DFT results

HSE06 at r2SCAN's lattice gives a pair made of carbon at the oxygen position and silicon at the hafnium position in monoclinic hafnia in P21/c (C1-symmetric defect at the 3-fold O site, q = +2) a ⟨d(C–O)⟩ over 2 O neighbors of the defect C of 1.443 Å and a ⟨d(Si–O)⟩ over 2 O neighbors of the defect Si of 1.739 Å.